Computed values

[transition-state theory on r2SCAN+rVV10] clean copper (111) surface, MoO2Br2 adsorbed, 0.88 nm² supercell, gas pressure 10 Pa: log10(θ) at adsorption-desorption equilibrium for the intact molecule, 250 °C, reactions ignored = 0.0
[ωB97M-V//r2SCAN+rVV10] a-HfO₂ (6.7 OH/nm²), reaction O-H* + HfCp2Cl2 → O-Hf(C5H5)2Cl* + HCl (HfCp2Cl2 = dichlorobis(cyclopentadienyl)hafnium) at a full inhibitor layer of (dimethylamino)trimethylsilane (bound by SiMe3(NMe2) + H* → SiC3H9* + C2H7N; 2.5 per nm²), supercell area of 1.19 nm² (remark: not checked against measurements; one patch of a glass that a learned potential made): apparent barrier (transition state vs. separated reactants) = 1.01 eV, reaction barrier from the adsorbed state = 1.96 eV, transition-state destabilization by the inhibitor (positive if raised), inhibited minus uninhibited surface at their respective best sites = 1.62 eV, reaction energy to the fully separated products, referenced to the separated reactants = 1.68 eV
[HISS] α-quartz SiO2 (space group P3221), vacancy of Si, net spin 0 μB at charge -2 and 1 μB at charge -3 (remark: a lower electronic state was found; an unsure charge correction; one vibration describes it poorly; from an extrapolated curve; such values missed their lab check): Huang–Rhys factor S for relaxation in charge state -3 from the geometry of charge state -2 = 240
[r2SCAN meta-GGA] oxygen vacancy near the interface of silicon (001) with Si₄O₅N₂, 4.7 Å into the amorphous Si4O5N2 from interface 1, total charge 0, reaction: among the atoms of Si-Si + H2O, a step that breaks O-H and forms Si-H (remark: one path at one site in one model; may include a change elsewhere in the stack; not checked against measurements): ΔE_rxn = -3.35 eV
[rev-vdW-DF2//r2SCAN+rVV10] Mo(110) with a terrace F coverage of 8.0 nm⁻², etch step *MoOF + *F → MoOF2(g) (the Mo is an adatom, and takes F from the terrace), cell area 1.12 nm² (remark: not checked against measurements; a lower path may exist; other bonds change too): activation energy E_a = 0.93 eV, transition-state energy relative to the adsorbed products = 0.44 eV
[ωB97X-D3(BJ)] gaseous In(acac)3⁺, doublet, cation of: tris(acetylacetonato)indium: In Hirshfeld charge = 0.70 e, least positive Hirshfeld charge on one acetylacetonato ligand = -0.10 e, most positive Hirshfeld charge on one acetylacetonato ligand = 0.49 e, spin population (Hirshfeld) of the indium atom = 0.01, lowest Hirshfeld spin population on one acetylacetonato ligand = 0.00, highest Hirshfeld spin population on one acetylacetonato ligand = 0.98
[PBE0-D3(BJ)] gaseous AlF3(AsH3): d(Al-F), centre to ligand = 1.650 Å, d(Al-As), centre to ligand = 2.586 Å, IAO net atomic charge on the central aluminum atom = 1.55 e, q_Bader(Al), central atom = 2.54 e
[PBEsol on rescaled r2SCAN geometries] excess carbon atom in a-Ta₄N₅, zero-point energy omitted, average of the model structures (remark: not checked against measurements; the glass itself settled at a site, which makes this unsure; a learned potential made the glass): solution energy at the most stable site (per atom, from diamond) = 0.21 eV
[PBEsol (partly with r2SCAN force constants) + T-matrix and Boltzmann transport] zinc-blende AlAs, substitutional germanium impurity at the aluminum site, q = +1, defect density 1×10²⁰ cm⁻³, without phonon-carrier scattering (remark: the same calculation in r2SCAN missed its lab check on dopants that give free carriers; the defect's scattering is probably a little low): κ_ph at 300 K for a 20 nm phonon-boundary scattering length = 7.23 W m⁻¹ K⁻¹, κ_ph at 300 K for a 100 nm phonon-boundary scattering length = 16.8 W m⁻¹ K⁻¹, κ_ph at 300 K for a 1000 nm phonon-boundary scattering length = 33.1 W m⁻¹ K⁻¹
[transition-state theory on r2SCAN+rVV10] organosilicate glass (SiCOH) with CH2 as a quarter of its bridges (modelled as Si32C16O48H32), reaction Si-O + NH3 → Si-NH2 + H-O of one molecule with one Si-O bond, at one 1.62 Å bond picked as typical, with the attacked Si bonded to 4 O, and the leaving O to 2 Si at an angle of 136° to the bond (remark: not checked against measurements; the glass is a bond-switching model; no tunnelling or back reaction): common logarithm of the preexponential factor A in s⁻¹ (T = 900 °C, zero-point contribution included) = 13.0
[r2SCAN ΔSCF] diamond cubic Si (space group Fd3̄m), defect pair of an antimony substitutional and a tellurium substitutional, charge +1, atom: Te with 6 Si at 2.54 to 3.20 Å and 1 Sb at 3.27 Å, part of the defect (remark: such values missed their lab check, which had only other elements; one k-point can split like atoms by about 0.3 eV): Te 3d BE shift referenced to the tellurium-on-silicon defect with charge +2 = -1.34 eV, initial-state component of the Te 3d XPS chemical shift, referenced to tellurium substituting for silicon in the +2 charge state = -1.27 eV, final-state contribution to the Te 3d core-level shift relative to Te on the Si site in charge state +2 = -0.07 eV
[r2SCAN+rVV10//rev-vdW-DF2] Ru(CH3C(O)CHC(CH2)O)(acac)(CO)2 adsorbed on Ru(10-15), acac: acetylacetonate (remark: the same calculation in rev-vdW-DF2 missed its lab check): E_f (vs. Ru(s), CH₄(g), H₂O(g), H₂(g)) = 10.41 eV
[PBE0-D3(BJ)] gaseous P(NMe2): permanent electric dipole moment = 2.87 D, orbital energy of the HOMO = -5.14 eV, calculated ε_LUMO − ε_HOMO = 3.15 eV, zero-point vibrational energy = 217.1 kJ mol⁻¹, S° at T = 298 K = 299 J/(mol K), calculated harmonic wavenumber of the strongest IR absorption band = 3020 cm-1
[harmonic transition-state theory on RPBE//rev-vdW-DF2] reaction Ru(EtCp)* → Ru(cyclo[C(CHCH3)CHCHCHCH])* + H* on Al-terminated RuAl(100): 200 °C forward rate constant, log10(k/s⁻¹) = 0.6, 300 °C forward rate constant, log10(k/s⁻¹) = 2.8, 400 °C forward rate constant, log10(k/s⁻¹) = 4.3, log10 of the site-normalized backward rate constant in s⁻¹ at unit coverages, 300 °C = 9.0
[HSE06 ΔSCF on r2SCAN+rVV10 geometries] pristine β-Si₃N₄(0001), surface Si atom (bonded to H and 3 N; 0.2 Å below the adsorbate-free surface's top heavy atom) beside reacted EtSH (split into C2H5S (on N and Si) and H (on Si)), 0.67 nm⁻² coverage (remark: its lab check passed, but had no case like this; the surface is metastable, as it has a lower form; other products may be lower): Si 2p3/2 core ionization energy (relative to the vacuum level of the surface with no adsorbate, calibrated using one experimental peak) = 107.34 eV, ΔE_B(Si 2p3/2) relative to the substrate line = 0.53 eV
[TASK] O vacancy decorated with 2 H atoms near the amorphous Al₂O₃/amorphous InGa₃Zn₂O₈ interface, in the amorphous Al₂O₃, 1.2 Å away from interface 1 (remark: one site in one model; one charge is only metastable; includes a wider rearrangement of the stack; the same calculation in HSE06 missed its lab check): (+2/+1) charge transition level above the a-InGa₃Zn₂O₈ VBM = 3.93 eV
[r2SCAN meta-GGA] amorphous indium gallium oxide with an atomic In:Ga ratio of 2:1, O atom (bonded to 2 In and 2 Ga; 3.32 Å from the defect) at an O vacancy holding two H (charge 0; as two H on metals; the missing O was bonded to 3 In and 1 Ga; nearest metals Ga at 1.9 Å, In at 2.2 Å, In at 2.3 Å, In at 2.5 Å and In at 3.4 Å) (remark: not checked against measurements; a learned potential made the glass; with the core hole its sign may differ): initial-state contribution to the O 1s binding energy shift from the average over O atoms in the defect-free film = 0.51 eV, initial-state O 1s core-level binding energy shift relative to the same atom in the defect-free structure = 0.02 eV
[TASK on r2SCAN geometries] Ia-3 phase of In₂O₃ with tantalum incorporated at 3.12% of its indium sites (9.5×10²⁰ dopants per cm³), ordered neutral dopants, site CN = 6 (O neighbors), undoped-host lattice (r2SCAN), site sym. 2, w/o SOC (remark: not checked against measurements; another form is close in energy, and other methods may prefer it): mean energy of the second-lowest Ta d level in the conduction band (above the valence band edge) = 5.45 eV, bottom of the second-lowest Ta d level in the conduction band (above the valence band edge) = 5.33 eV, top of the second-lowest Ta d level in the conduction band (above the valence band edge) = 5.64 eV, filling of the second-lowest Ta d level in the conduction band = 0.0 %, share on Ta of the second-lowest Ta d level in the conduction band = 41 %
[r2SCAN-D4/SMD//B3LYP-D4] the aqueous cleavage of the Ge-H bond of Ge(SiH3)2F-H (a cluster model of SiGe) by F⁻, 3 further explicit waters, etchant at 1 mol/L, associative path (remark: this method missed its lab check; the change with temperature is unreliable; ωB97M-V's barriers for Ge and SiGe are far above those from measured etch rates): log10 of the Eyring rate constant per bond (s⁻¹) at 80 °C and 1 M etchant = -7.5
[PBE0-D3(BJ)/SMD//B3LYP-D4] the aqueous cleavage of the Si-Si bond of SiH2(OH)-SiH2CH3 (a cluster model of carbon-doped silicon) by OH⁻, 3 further explicit waters, etchant at 1 mol/L, associative path (remark: this method missed its lab check; the change with temperature is unreliable): log10 of the Eyring rate constant per bond (s⁻¹) at 80 °C and 1 M etchant = 2.6
[DFT (PBEsol)] polar Pca2₁ phase of ZrO₂ with 6.25 cat.% Sc and compensating vacancies on 1.56% of O sites, (111)-oriented film at -3% biaxial strain, single Zr₃₀Sc₂O₆₃ special quasirandom structure (remark: not checked against measurements): a lattice parameter = 5.176 Å, b-axis lattice parameter = 4.997 Å, lattice constant c = 5.046 Å
[rev-vdW-DF2] Ti(NH₃)F₃(ads) → Ti(NH₂)F₃(ads) + H(ads) on TiN(100) with mixed N/Ti termination (remark: this method puts whole depositions too far uphill): ΔE of reaction with adsorbates at infinite separation = -0.67 eV
[B3LYP-D4/C-PCM] aqueous cleavage of the Si-O bond of Si(OH)3-OH by HF with H3PO4, 3 more waters included explicitly, 1 mol dm⁻³ etchant with its components already associated, proceeds associatively (remark: this method missed its lab check): Gibbs energy change at 25 °C on going from the structure at the foot of the ωB97M-V barrier to the one at its top = 56.8 kJ mol⁻¹
[r2SCAN-D4//PBE0-D3(BJ)] the gas-phase reaction Ru(MeCp)(dmpd) + NH3 → Ru(dmpd)(NH2) + MeCpH, dmpd: 2,4-dimethylpentadienyl (remark: not checked against measurements): ΔrH(298 K) = 221.6 kJ mol⁻¹